* hexagonal Pd$_6$Ge$_2$Si (P$\bar{6}$, #174): MACE-MPA-0 (machine-learned potential) G$_H$ 41.84 GPa, modulus of elasticity (Hill average) 114.7 GPa, stiffness matrix element C11 201.6 GPa, stiffness matrix element C12 124.5 GPa, stiffness matrix element C13 133.1 GPa, stiffness matrix element C33 155.2 GPa